Calculated properties

| Crystal | Symmetry | Method | Result |
|---|---|---|---|
| monoclinic Li5 O4 Sb1 | P2₁/m | r²SCAN shifted to the HSE06 gap | refractive index n (λ → ∞) 1.86; electronic part of the relative permittivity (εel) 3.46; refractive index at 589 nm 1.92; birefringence Δn at long wavelengths 0.092; optical birefringence at 589 nm 0.112; Vd 21 |
| trigonal Ba1 O6 Pu1 Sr1 | P312 | r²SCAN shifted to the HSE06 gap | refractive index n (λ → ∞) 2.02; electronic part of the relative permittivity (εel) 4.09; refractive index at 589 nm 2.13; birefringence Δn at long wavelengths 0.080; optical birefringence at 589 nm 0.076; photon energy at which the direct absorption coefficient reaches 1 μm⁻¹ 2.47 eV |
| trigonal At2 Br1 Cs3 | P3̄m1 | r²SCAN+rVV10 shifted to the HSE06 gap | refractive index n (λ → ∞) 1.73; electronic part of the relative permittivity (εel) 3.01; refractive index at 589 nm 1.78; birefringence Δn at long wavelengths 0.005; optical birefringence at 589 nm 0.006; Vd 24 |
| EuBr2 | P-3m1 | r²SCAN+rVV10 shifted to the HSE06 gap | refractive index n (λ → ∞) 1.79; electronic part of the relative permittivity (εel) 3.20; refractive index at 589 nm 1.84; birefringence Δn at long wavelengths 0.089; optical birefringence at 589 nm 0.116; Vd 18 |
| triclinic C₂₀H₁₄N₄O₄ | P1̄ | r²SCAN+rVV10 shifted to the HSE06 gap | refractive index n (λ → ∞) 2.04; electronic part of the relative permittivity (εel) 4.15; refractive index at 589 nm 2.48; birefringence Δn at long wavelengths 0.975; optical birefringence at 589 nm 1.874; photon energy at which the direct absorption coefficient reaches 1 μm⁻¹ 2.41 eV |
| Hf3ZrSe8 | R-3m | r²SCAN+rVV10 shifted to the HSE06 gap | refractive index n (λ → ∞) 3.09; electronic part of the relative permittivity (εel) 9.52; refractive index at 589 nm 4.28; birefringence Δn at long wavelengths 0.578; optical birefringence at 589 nm 1.523; photon energy at which the direct absorption coefficient reaches 1 μm⁻¹ 1.97 eV |
| trigonal Mg1 O6 Pd1 Te1 | P3̄1c | r²SCAN shifted to the HSE06 gap | refractive index n (λ → ∞) 2.21; electronic part of the relative permittivity (εel) 4.89; refractive index at 589 nm 2.31; birefringence Δn at long wavelengths 0.250; optical birefringence at 589 nm 0.294; Vd 16 |
| C16H18Cl2N2Pd | P-1 | r²SCAN+rVV10 shifted to the HSE06 gap | refractive index n (λ → ∞) 1.84; electronic part of the relative permittivity (εel) 3.37; refractive index at 589 nm 1.90; birefringence Δn at long wavelengths 0.295; optical birefringence at 589 nm 0.357; Vd 16 |
| monoclinic Fe2 O9 S2 | C2/m | r²SCAN+U shifted to the HSE06 gap | refractive index n (λ → ∞) 1.83; electronic part of the relative permittivity (εel) 3.35; refractive index at 589 nm 1.89; birefringence Δn at long wavelengths 0.055; optical birefringence at 589 nm 0.065; Vd 19 |
| monoclinic Cu1 Ga1 O1 S1 | P2₁/c | r²SCAN shifted to the HSE06 gap | refractive index n (λ → ∞) 2.34; electronic part of the relative permittivity (εel) 5.50; refractive index at 589 nm 2.46; birefringence Δn at long wavelengths 0.201; optical birefringence at 589 nm 0.632; photon energy at which the direct absorption coefficient reaches 1 μm⁻¹ 1.37 eV |
| monoclinic NiPO₄ (nickel(III) phosphate) | P2₁/c | r²SCAN+U shifted to the HSE06 gap | refractive index n (λ → ∞) 1.81; electronic part of the relative permittivity (εel) 3.28; refractive index at 589 nm 1.94; birefringence Δn at long wavelengths 0.062; optical birefringence at 589 nm 0.095; Vd 6.6 |
| rhombohedral Ba3 Er4 O9 | R32 | r²SCAN shifted to the HSE06 gap | refractive index n (λ → ∞) 1.93; electronic part of the relative permittivity (εel) 3.74; refractive index at 589 nm 1.97; birefringence Δn at long wavelengths 0.029; optical birefringence at 589 nm 0.034; Vd 37 |
| orthorhombic Al1 Cs1 Hg2 Se4 | I222 | r²SCAN+rVV10 shifted to the HSE06 gap | refractive index n (λ → ∞) 2.34; electronic part of the relative permittivity (εel) 5.49; refractive index at 589 nm 2.51; birefringence Δn at long wavelengths 0.403; optical birefringence at 589 nm 0.491; photon energy at which the direct absorption coefficient reaches 1 μm⁻¹ 2.76 eV |
| orthorhombic ordered CaTe₀.₈Se₀.₂ | Immm | r²SCAN+rVV10 shifted to the HSE06 gap | refractive index n (λ → ∞) 2.40; electronic part of the relative permittivity (εel) 5.78; refractive index at 589 nm 2.57; birefringence Δn at long wavelengths 0.003; optical birefringence at 589 nm 0.004; photon energy at which the direct absorption coefficient reaches 1 μm⁻¹ 3.35 eV |
| monoclinic Er1 Na2 S4 Y1 | P2/m | r²SCAN shifted to the HSE06 gap | refractive index n (λ → ∞) 2.20; electronic part of the relative permittivity (εel) 4.86; refractive index at 589 nm 2.31; birefringence Δn at long wavelengths 0.108; optical birefringence at 589 nm 0.133; Vd 16 |
| tetragonal Ag1 Cu1 In2 Te4 | I4̄2m | r²SCAN+rVV10 shifted to the HSE06 gap | refractive index n (λ → ∞) 3.19; electronic part of the relative permittivity (εel) 10.1; refractive index at 589 nm 3.53; birefringence Δn at long wavelengths 0.119; optical birefringence at 589 nm 0.514; photon energy at which the direct absorption coefficient reaches 1 μm⁻¹ 0.77 eV |
| monoclinic Cs1 I1 O8 Se2 | C2/m | r²SCAN shifted to the HSE06 gap | refractive index n (λ → ∞) 1.86; electronic part of the relative permittivity (εel) 3.48; refractive index at 589 nm 1.92; birefringence Δn at long wavelengths 0.281; optical birefringence at 589 nm 0.321; Vd 22 |
| monoclinic Ge2 In1 Na1 O6 | C2/c | r²SCAN shifted to the HSE06 gap | refractive index n (λ → ∞) 1.76; electronic part of the relative permittivity (εel) 3.09; refractive index at 589 nm 1.78; birefringence Δn at long wavelengths 0.015; optical birefringence at 589 nm 0.015; Vd 42 |
| orthorhombic Ce1 Cs1 Mn1 Se3 | Cmcm | r²SCAN+rVV10 shifted to the HSE06 gap | refractive index n (λ → ∞) 2.09; electronic part of the relative permittivity (εel) 4.37; refractive index at 589 nm 2.16; birefringence Δn at long wavelengths 0.133; optical birefringence at 589 nm 0.160; Vd 20 |
| tetragonal Cl4 Rb1 Sn1 Tl1 | I4mm | r²SCAN+rVV10 shifted to the HSE06 gap | refractive index n (λ → ∞) 2.06; electronic part of the relative permittivity (εel) 4.24; refractive index at 589 nm 2.38; birefringence Δn at long wavelengths 0.128; optical birefringence at 589 nm 0.466; photon energy at which the direct absorption coefficient reaches 1 μm⁻¹ 2.00 eV |
| Tl3U2NpTe6 | C2/m | r²SCAN+rVV10 shifted to the HSE06 gap | refractive index n (λ → ∞) 3.34; electronic part of the relative permittivity (εel) 11.2; refractive index at 589 nm 2.96; birefringence Δn at long wavelengths 0.694; optical birefringence at 589 nm 0.625; photon energy at which the direct absorption coefficient reaches 1 μm⁻¹ 1.12 eV |
| AgCuAl2S4 | I-42m | r²SCAN shifted to the HSE06 gap | refractive index n (λ → ∞) 2.32; electronic part of the relative permittivity (εel) 5.40; refractive index at 589 nm 2.43; birefringence Δn at long wavelengths 0.074; optical birefringence at 589 nm 0.082; photon energy at which the direct absorption coefficient reaches 1 μm⁻¹ 2.66 eV |
| orthorhombic CsCuBr₃ (cesium tribromocuprate(II)) | C222₁ | r²SCAN+rVV10 shifted to the HSE06 gap | refractive index n (λ → ∞) 2.38; electronic part of the relative permittivity (εel) 5.65; refractive index at 589 nm 3.29; birefringence Δn at long wavelengths 0.409; optical birefringence at 589 nm 0.377; photon energy at which the direct absorption coefficient reaches 1 μm⁻¹ 1.83 eV |
| triclinic B1 Fe1 Li1 O3 | P1 | r²SCAN+U shifted to the HSE06 gap | refractive index n (λ → ∞) 1.75; electronic part of the relative permittivity (εel) 3.07; refractive index at 589 nm 1.78; birefringence Δn at long wavelengths 0.042; optical birefringence at 589 nm 0.042; Vd 38 |
| triclinic C₁₅H₁₂N₂OS | P1̄ | r²SCAN+rVV10 shifted to the HSE06 gap | refractive index n (λ → ∞) 1.88; electronic part of the relative permittivity (εel) 3.55; refractive index at 589 nm 1.96; birefringence Δn at long wavelengths 0.328; optical birefringence at 589 nm 0.387; Vd 16 |
| C12H11NO3 | Pc | r²SCAN+rVV10 shifted to the HSE06 gap | refractive index n (λ → ∞) 1.76; electronic part of the relative permittivity (εel) 3.11; refractive index at 589 nm 1.81; birefringence Δn at long wavelengths 0.242; optical birefringence at 589 nm 0.268; Vd 22 |
| C23H19N3S2 | C2 | r²SCAN+rVV10 shifted to the HSE06 gap | refractive index n (λ → ∞) 1.86; electronic part of the relative permittivity (εel) 3.46; refractive index at 589 nm 1.92; birefringence Δn at long wavelengths 0.236; optical birefringence at 589 nm 0.277; Vd 19 |
| CsSmMgTe3 | Cmcm | r²SCAN+rVV10 shifted to the HSE06 gap | refractive index n (λ → ∞) 2.42; electronic part of the relative permittivity (εel) 5.87; refractive index at 589 nm 2.69; birefringence Δn at long wavelengths 0.137; optical birefringence at 589 nm 0.289; photon energy at which the direct absorption coefficient reaches 1 μm⁻¹ 2.43 eV |
| tetragonal Mo1 O6 Sc1 Sn1 | P4₂nm | r²SCAN+U shifted to the HSE06 gap | refractive index n (λ → ∞) 2.29; electronic part of the relative permittivity (εel) 5.26; refractive index at 589 nm 2.44; birefringence Δn at long wavelengths 0.080; optical birefringence at 589 nm 0.067; photon energy at which the direct absorption coefficient reaches 1 μm⁻¹ 2.37 eV |
| cubic Ag4 F7 Rh1 | F4̄3m | r²SCAN shifted to the HSE06 gap | refractive index n (λ → ∞) 1.74; electronic part of the relative permittivity (εel) 3.04; refractive index at 589 nm 1.83; photon energy at which the direct absorption coefficient reaches 1 μm⁻¹ 2.60 eV; calculated blueshift of the absorption onset from the bandgap 0.29 eV; photon energy at which the direct absorption coefficient reaches 10 μm⁻¹ 3.31 eV |
| tetragonal RbNbO₃ (rubidium niobate) | P4mm | r²SCAN shifted to the HSE06 gap | refractive index n (λ → ∞) 1.96; electronic part of the relative permittivity (εel) 3.85; refractive index at 589 nm 2.02; birefringence Δn at long wavelengths 0.072; optical birefringence at 589 nm 0.101; Vd 24 |
| trigonal Al4 Ga2 O9 | P3̄c1 | r²SCAN shifted to the HSE06 gap | refractive index n (λ → ∞) 1.78; electronic part of the relative permittivity (εel) 3.16; refractive index at 589 nm 1.79; birefringence Δn at long wavelengths 0.018; optical birefringence at 589 nm 0.018; Vd 75 |